Simulation summary

Q: What does r2SCAN meta-GGA give for the Mg-Hf pair (Mg_{Al}–Hf_{Al}) in AlN (aluminum nitride) (q = 0)?
A: The Al Bader charge (one atom, 3.7 Å from the defect center) is 2.40 e, the Al Bader charge (mean of 2 atoms, 4.1 Å from defect centre) is 2.40 e, the N Bader charge (one atom, 4.3 Å from the defect center) is -2.40 e and the Al Bader charge (mean of 2 atoms, 4.3 Å from defect centre) is 2.40 e.